| Crystal | Space group | System | Theory | Remark | Result |
|---|---|---|---|---|---|
| RuNiSi4(101) | P4/mmm | 9.6 Å thick film | DFT-PBE | - | E_vac − E_F 4.96 eV |
| TiFe3Co2(100) | Cmmm | 4.0 Å thick film | AM05 | doubtful | calculated bandgap 0.00 eV |
| SnGe3Si2N8 | Pm | neutral N-site vacancy (site 2 of 8), relative to the pure elements, supercell of 28 atoms | DFT-PBE | doubtful: it includes the strain energy of another functional's geometry | defect formation enthalpy ΔH_f 1.45 eV |
| TiPt2S2Se4 | - | sheet | DFT (r2SCAN) | - | lattice parameter a 3.604 Å; b 18.27 Å; average nearest-neighbor distance ⟨d_NN⟩ 2.441 Å; z_max − z_min of the atomic positions 3.138 Å; mean nearest-neighbour (NN) distance of sulfur for a coordination number of 3 2.414 Å |